ωB97M-V/C-PCM//B3LYP-D4 with no outer waters gives the aqueous equilibrium [Bi(C3H4N2)(H2O)7]³⁺ + C3H4N2 ⇌ [Bi(C3H4N2)2(H2O)6]³⁺ + H2O (ligand, in any protonation state: pyrazole) (remark: the same calculation in ωB97M-V/SMD missed its lab check) a binding constant expressed as log10 K at 25 °C of 1.6.
LAK with a full core hole on r²SCAN geometries gives an O atom (neighbours Ga at 1.84 Å (which has 4 O), Zn at 1.99 Å (4 O), In at 2.11 Å (6 O); 2.58 Å from the defect) at an O vacancy (charge 0; the missing O was bonded to 2 Ga and 1 Zn; nearest metals Ga at 1.5 Å, Ga at 1.6 Å, Zn at 2.2 Å, Zn at 3.6 Å and Zn at 3.6 Å) in amorphous In-Ga-Zn-O (In:Ga:Zn = 1:4:1) (remark: such values missed their lab check; a learned potential made the glass) a ΔE_onset (O K-edge XAS, relative to the same atom without the defect) of 0.10 eV and a shift of the intensity-weighted mean energy of the O K-edge absorption vs. the same atom with the defect absent of -0.14 eV.
LAK on r²SCAN geometries predicts that a Ga atom (bonded to 5 O; 2.49 Å from the defect) at interstitial H (charge +1; as a hydroxyl; nearest metals Ga at 2.5 Å, In at 2.7 Å, In at 2.8 Å, Ga at 3.1 Å and In at 3.1 Å) in amorphous indium gallium oxide with an atomic In:Ga ratio of 2:1 (remark: such values missed their lab check; a learned potential made the glass; includes a lasting rearrangement of the glass; the sign means little, as η is near 1) has a NQCC C_Q for Ga-71 of 14.3 MHz.
RPBE//r²SCAN+rVV10 gives the reaction O-SiMe3* + OH → O-SiMe2(OH)* + Me (ligand's substitution by a radical; following O-H* + SiMe3(NMe2) → O-SiMe3* + HNMe2; the grafted Si is bonded to one O of the surface) on α-cristobalite SiO2(101) with 4.9 single silanols per nm² (1.63 nm² cell) (remark: not checked against measurements; a barrierless path may exist; other bonds change too) an energy barrier measured from an intermediate of 1.19 eV.